Simulation summary

Task: estimate the r²SCAN+SOC result for C10H12Br10S8 [P-1].
Answer: spin splitting ΔE_VB 0.00 meV, coefficient α of the SOC-induced valence-band spin splitting 0.00 eV Å, energy separation of the spin-split conduction bands 0.00 meV and spin-splitting strength α in the conduction band 0.00 eV Å